Crystal & Case & Functional & Remark & Infrared band strength per cell for out-of-plane polarisation [km/mol] \\
\hline
low-cristobalite SiO₂(101) (single-silanol coverage: 4.9 nm⁻²) & band of the skeletal bend at N bonded to two C, Hf and Si (one mode per cell) at the reacting site after the step Hf-O-H* + SiH(NMe2)3 → Hf-O-SiH(NMe2)2* + HNMe2 (earlier: HfCl4 binds at O-H and loses Cl as HCl, then H2O replaces the grafted group's Cl with OH, releasing HCl (three times)), 1.6 nm² cell & rev-vdW-DF2 & not checked against measurements; the product may have lower forms & 2.5 \\